First-principles data

With optB86b-vdW, we obtain for the (001) surface plane of monoclinic CoNiSi2 (P2_1, No. 4) (13.4 Å thick film) a calculated E_gap of 0.00 eV.
With DFT (r2SCAN), we obtain for the (10-10) surface plane of anti-CdI2-type dititanium oxide (10.3 Å thick film) a surface formation energy of 2.96 J m⁻².
Calculations on the (001) surface plane of monoclinic NaSb (P2_1/c, No. 14) (11.0 Å thick film) with DFT (PBEsol) yield a calculated E_gap of 0.82 eV. In the lab, bulk NaSb (P21/c) shows a band gap of 0.82 eV.
With DFT (PBEsol), we obtain for the (001) surface plane of tetragonal zirconium germanate (I4_1/a, No. 88) (10.5 Å thick film) a valence band maximum below the vacuum level of 7.53 eV.